Computed values

* CO2 (Pbcn), -2.25% (100) biaxial strain, out-of-plane dimension fixed: r²SCAN+D3(BJ) direction-averaged hole mass m_h (harmonic mean) 2.885 m₀, energy difference ΔE with respect to the unstrained lattice 1.090 meV atom⁻¹, half-trace of the in-plane stress tensor (compression negative) -0.596 GPa
* Cd4Ga6O12S (I-43m): LDA (remark: doubtful) direction-averaged hole mass m_h (harmonic mean) 0.791 m₀
* CsICl6 (R-3): r2SCAN direction-averaged hole mass m_h (harmonic mean) 2.090 m₀, median energy of optical transitions 4.888 eV
* SbGaO3 (Cm): r²SCAN+rVV10 (remark: doubtful) direction-averaged hole mass m_h (harmonic mean) 1.425 m₀
* Cd2Zn5Te7 (R3m): r2SCAN direction-averaged hole mass m_h (harmonic mean) 0.261 m₀
* Pb5MgSe3Te3 (P3m1): PBEsol direction-averaged hole mass m_h (harmonic mean) 0.130 m₀
* Rb2NiCl5 (I4mm): PBEsol direction-averaged hole mass m_h (harmonic mean) 1.835 m₀, G_VRH 6.71 GPa, modulus of elasticity (Hill average) 17.29 GPa, C11 21.15 GPa, C12 8.70 GPa, C13 10.69 GPa
* Ba3Pb5O8 (I4mm): TASK direction-averaged hole mass m_h (harmonic mean) 2.108 m₀